First-principles data

* Zn diffusion along the Σ5 (310)[001] symmetric tilt grain boundary in fcc Cu: r²SCAN (remark: this method missed its lab check) segregation energy from its most stable site in bulk Cu (negative if bound) -0.18 eV